Task: estimate the LDA result for Ge2Sn3C3 [Pm] (+1.5% [100] uniaxial strain, lateral dimensions fixed).
Answer: density of states within about 0.2 eV of the Fermi energy 0.060 states/eV per atom

Q: What does r²SCAN give for AuAg4NiSn2 [Amm2] (lattice fixed to that of AuCu4NiSn2)?
A: The density of states within about 0.2 eV of the Fermi energy is 0.325 states/eV per atom.

Q: What does HSE06 give for WMn2Ge [P4/mmm]?
A: The density of states within about 0.2 eV of the Fermi energy is 0.144 states/eV per atom.

Task: estimate the HSE06 result for khatyrkite (Al2Cu) (under biaxial strain of -1.2% in the (100) plane).
Answer: density of states within about 0.2 eV of the Fermi energy 0.280 states/eV per atom, strain energy per atom 3.061 meV per atom and mean in-plane normal stress in the tension-positive convention -2.975 GPa

Task: estimate the TM result for Fe2PdMn6 [C2/m] (under biaxial strain of +1.6% in the (001) plane) (remark: not the ground state; doubtful).
Answer: density of states within about 0.2 eV of the Fermi energy 1.075 states/eV per atom, spin polarization around the Fermi energy 7.85 % and maximum site-projected spin moment 2.330 Bohr magnetons

Task: estimate the r²SCAN result for Pt2Ni3Al5 [P2/m] (-1.2% uniaxial strain along [001]).
Answer: density of states within about 0.2 eV of the Fermi energy 0.338 states/eV per atom, strain energy per atom 0.792 meV per atom and uniaxial stress (tension positive) -1.369 GPa

Task: estimate the HSE06 result for ZnSnH6 [R-3].
Answer: density of states within about 0.2 eV of the Fermi energy 0.083 states/eV per atom

Q: What does BEEF-vdW give for Nb2Ir5Mn [Amm2]?
A: The density of states within about 0.2 eV of the Fermi energy is 0.613 states/eV per atom, the spin polarization around the Fermi energy is -12.90 % and the maximum site-projected spin moment is 2.700 Bohr magnetons.

Task: estimate the r²SCAN+SOC result for MAX-phase Nb2GaC (ε_[0001] = +0.5%, uniaxial).
Answer: density of states within about 0.2 eV of the Fermi energy 0.419 states/eV per atom, strain energy per atom 0.192 meV per atom and uniaxial stress (tension positive) 0.988 GPa

Q: What does HSE06 give for Sc4CoAu2Ga [R-3m]?
A: The density of states within about 0.2 eV of the Fermi energy is 0.486 states/eV per atom.

Q: What does PBEsol give for Mn2P [P63/mmc] (remark: doubtful: it relaxed to a cell whose proportions differ from the given one's by over 8%)?
A: The density of states within about 0.2 eV of the Fermi energy is 0.843 states/eV per atom, the G_H is 119.3 GPa, the Hill-averaged Young's modulus is 306.2 GPa, the elastic stiffness c11 is 340.9 GPa, the elastic stiffness c12 is 95.21 GPa and the elastic stiffness c13 is 232.8 GPa.

Q: What does MS-PBEl give for CoAg2Cu3 [P3m1]?
A: The density of states within about 0.2 eV of the Fermi energy is 0.426 states/eV per atom and the maximum site-projected spin moment is 1.981 Bohr magnetons.

Task: estimate the v2-sregTM result for TaNbV2Cr2 [Imm2].
Answer: density of states within about 0.2 eV of the Fermi energy 0.479 states/eV per atom

Q: What does HSE06 give for BaYFe2O5 [P4/mmm] (remark: not the ground state)?
A: The density of states within about 0.2 eV of the Fermi energy is 0.064 states/eV per atom, the spin polarization around the Fermi energy is -100 % and the maximum site-projected spin moment is 3.925 Bohr magnetons.

Task: estimate the vdW-DF2 result for W2SnS6 [P3m1] (-1% biaxial strain in the (0001) plane).
Answer: density of states within about 0.2 eV of the Fermi energy 0.071 states/eV per atom

Q: What does r²SCAN+rVV10 give for 2H-WSSe [P63mc]?
A: The density of states within about 0.2 eV of the Fermi energy is 0.387 states/eV per atom, the G_H is 34.76 GPa, the Hill-averaged Young's modulus is 83.44 GPa, the elastic stiffness c11 is 156.0 GPa, the elastic stiffness c12 is -5.03 GPa and the elastic stiffness c13 is 24.29 GPa.